{"compound": "In(NH2)⁺ formation from gas-phase InCl(NH2) (e⁻ + InCl(NH2) → In(NH2)⁺ + Cl + 2e⁻)", "method": "PBE0-D3(BJ)//ωB97X-D3(BJ)", "remark": "not checked against measurements", "thermochemical threshold E_th(0 K) [eV]": 10.16}
{"compound": "gas-phase dissociative electron attachment e⁻ + Ni(EtCp)H → NiH + EtCp⁻", "method": "ωB97M-V//ωB97X-D3(BJ)", "remark": "not checked against measurements", "thermochemical threshold E_th(0 K) [eV]": 1.00}
{"compound": "electron-impact ion-pair formation from gas-phase CrF2 giving CrF⁺ and F⁻", "method": "r2SCAN-D4//ωB97X-D3(BJ)", "remark": "not checked against measurements", "thermochemical threshold E_th(0 K) [eV]": 10.17}
{"compound": "gas-phase dissociative electron attachment e⁻ + Ni(CNMe) → Ni⁻ + CNMe", "system": "CNMe: methyl isocyanide", "method": "ωB97M-V//ωB97X-D3(BJ)", "remark": "not checked against measurements; unsure, as CCSD(T) disagrees; the double hybrid and the other functionals disagree", "thermochemical threshold E_th(0 K) [eV]": 0.17}
{"compound": "the gas-phase dissociative ionization e⁻ + FeCpCl → FeCl + Cp⁺ + 2 e⁻", "method": "ωB97M-V//ωB97X-D3(BJ)", "remark": "not checked against measurements; a ground state's spin is unsure", "thermochemical threshold E_th(0 K) [eV]": 12.23}
{"compound": "gas-phase dissociative ionization e⁻ + phenol → C6H5O⁺ (SMILES Oc1[c]cccc1) + H + 2 e⁻", "method": "r2SCAN-D4//ωB97X-D3(BJ)", "thermochemical threshold E_th(0 K) [eV]": 12.92}
{"compound": "fragmentation of a free AuBr molecule into Au⁺ + Br⁻ by inelastic electron scattering", "method": "r2SCAN-D4//ωB97X-D3(BJ)", "remark": "not checked against measurements", "thermochemical threshold E_th(0 K) [eV]": 9.01}
{"compound": "electron-attachment-induced cleavage of vapor-phase CHF2O into neutral HCOF and the atomic fluorine anion", "system": "parent molecule: difluoromethoxy radical", "method": "ωB97M-V//ωB97X-D3(BJ)", "remark": "not checked against measurements", "thermochemical threshold E_th(0 K) [eV]": -2.18}
{"compound": "the gas-phase dissociative ionization e⁻ + BHF → BF + H⁺ + 2 e⁻", "method": "ωB97M-V//ωB97X-D3(BJ)", "remark": "not checked against measurements", "thermochemical threshold E_th(0 K) [eV]": 15.39}
{"compound": "dissociative electron attachment to gas-phase OsI yielding I⁻ and Os", "method": "r2SCAN-D4//ωB97X-D3(BJ)", "remark": "not checked against measurements; includes a large, rough spin-orbit shift; an electronic state is unsure", "thermochemical threshold E_th(0 K) [eV]": -0.22}
{"compound": "gas-phase dissociative electron attachment e⁻ + GaCl(OiPr) → GaCl + OiPr⁻", "method": "B2GP-PLYP-D3(BJ)//ωB97X-D3(BJ)", "remark": "not checked against measurements", "thermochemical threshold E_th(0 K) [eV]": -0.13}
{"compound": "gas-phase electron-impact dissociative ionization SO(OH)2 + e⁻ → OH⁺ + SO(OH) + 2e⁻", "system": "parent molecule: sulfurous acid", "method": "r2SCAN-D4//ωB97X-D3(BJ)", "remark": "not checked against measurements", "thermochemical threshold E_th(0 K) [eV]": 15.98}
{"compound": "the gas-phase dissociative electron attachment e⁻ + NbO(OH)2 → NbO(OH)⁻ + OH", "method": "B2GP-PLYP-D3(BJ)//ωB97X-D3(BJ)", "remark": "not checked against measurements; a ground state's spin is unsure", "thermochemical threshold E_th(0 K) [eV]": 4.39}
{"compound": "the gas-phase dissociative ionization e⁻ + Hf(NMe2)4 → Hf(NMe2)3 + NMe2⁺ + 2 e⁻", "method": "ωB97M-V//ωB97X-D3(BJ)", "remark": "not checked against measurements; a ground state's spin is unsure; the ion is taken intact, though it has a lower isomer", "thermochemical threshold E_th(0 K) [eV]": 12.97}
{"compound": "the gas-phase dissociative electron attachment e⁻ + TiPhCl3 → TiPhCl2⁻ + Cl", "method": "B2GP-PLYP-D3(BJ)//ωB97X-D3(BJ)", "remark": "not checked against measurements", "thermochemical threshold E_th(0 K) [eV]": 2.65}
{"compound": "gas-phase electron-impact dissociative ionization ZnCl(OCH2CF3) + e⁻ → Cl⁺ + Zn(OCH2CF3) + 2e⁻", "method": "PBE0-D3(BJ)//ωB97X-D3(BJ)", "remark": "not checked against measurements", "thermochemical threshold E_th(0 K) [eV]": 17.35}
{"compound": "the gas-phase dissociative electron attachment e⁻ + ZrMe4 → ZrMe3⁻ + CH3", "method": "PBE0-D3(BJ)//ωB97X-D3(BJ)", "remark": "not checked against measurements", "thermochemical threshold E_th(0 K) [eV]": 2.74}
{"compound": "gas-phase EI fragmentation pathway GaCl(PH3) + e⁻ → [GaCl]⁺ + PH3 + 2e⁻", "method": "CCSD(T)//ωB97X-D3(BJ)", "remark": "not checked against measurements", "thermochemical threshold E_th(0 K) [eV]": 10.05}
{"compound": "gas-phase dissociative electron attachment e⁻ + MeCHO → CH3CO⁻ + H", "system": "parent molecule: acetaldehyde", "method": "B2GP-PLYP-D3(BJ)//ωB97X-D3(BJ)", "remark": "not checked against measurements", "thermochemical threshold E_th(0 K) [eV]": 3.38}
{"compound": "gas-phase dissociative ionization e⁻ + InCl3(NCMe) → InCl3 + MeCN⁺ + 2 e⁻", "system": "NCMe: acetonitrile", "method": "r2SCAN-D4//ωB97X-D3(BJ)", "remark": "not checked against measurements", "thermochemical threshold E_th(0 K) [eV]": 12.63}
{"compound": "the gas-phase ion-pair formation e⁻ + AsO(OH) → As(OH)⁺ + O⁻ + e⁻", "method": "PBE0-D3(BJ)//ωB97X-D3(BJ)", "remark": "not checked against measurements", "thermochemical threshold E_th(0 K) [eV]": 12.51}
{"compound": "the gas-phase ion-pair formation e⁻ + GaMe(OH)2 → Ga(OH)2⁻ + CH3⁺ + e⁻", "method": "r2SCAN-D4//ωB97X-D3(BJ)", "remark": "not checked against measurements", "thermochemical threshold E_th(0 K) [eV]": 11.18}
{"compound": "electron-induced ion-pair dissociation of gaseous MnI(CO) into CO⁺ and MnI⁻", "method": "CCSD(T)//ωB97X-D3(BJ)", "remark": "not checked against measurements; spin-contaminated", "thermochemical threshold E_th(0 K) [eV]": 12.80}
{"compound": "gas-phase dissociative ionization e⁻ + MgCp(SH) → MgCp⁺ + SH + 2 e⁻", "method": "B2GP-PLYP-D3(BJ)//ωB97X-D3(BJ)", "remark": "not checked against measurements", "thermochemical threshold E_th(0 K) [eV]": 10.17}